* ordered In0.5Ga0.25Al0.25P (space group Pc, No. 7), neutral aluminum interstitial (Al_i), 32-atom simulation cell, with respect to the elemental phases: HSE06 hybrid DFT (remark: doubtful: it includes the strain energy of another functional's geometry) defect formation energy 3.28 eV
* Ga3Al2N2P3 (space group I-4m2), (100) surface, 7.2 Å film: vdW-DF3-opt2 (remark: doubtful: the cells may differ in a second way, such as a distortion that only some of them made, so their differences needn't come from the stated change) theoretical smallest direct gap 0.485 eV